First-principles data

Formula; Space group; Method; Remark; Ba2SbVO6–Sr2SbVO6 mixing energy (Pm endmembers as reference) [meV per atom]
BaSrSbVO6; Pm; PBE; doubtful: the cell and its end members may not have kept one structure; 7.302